Calculated properties

compound  symmetry  theory  remark  ΔH_f [eV/atom]  expt.
H1 Nb1 S2  R3m, rhombohedral  r²SCAN  doubtful: it includes the strain energy of another functional's geometry  -0.94  -
FeB-type HfSi  Pnma, orthorhombic  r²SCAN  -  -0.85  formation enthalpy -142 kJ/mol (298 K)
barium lithium selenide (BaLi4Se3)  Cmcm, orthorhombic  MACE-MPA-0 (machine-learned potential)  -  -1.44  -
intermetallic TiZnGa  P63/mmc, hexagonal  HSE  doubtful: it includes the strain energy of another functional's geometry  -0.35  -